C10H14FN5O5 in P21 was studied in r2SCAN+rVV10, where its Bader volume averaged over C sites equals 6.7 Å3, its Bader volume averaged over H sites equals 4.6 Å3, its Bader volume averaged over O sites equals 16.8 Å3, its Bader volume averaged over N sites equals 13.7 Å3 and its Bader volume averaged over F sites equals 15.7 Å3.
orthorhombic perovskite CrLaO3 was studied in r2SCAN+U, where its Bader volume averaged over La sites equals 17.2 Å3, its Bader volume averaged over Cr sites equals 7.3 Å3 and its Bader volume averaged over O sites equals 11.5 Å3.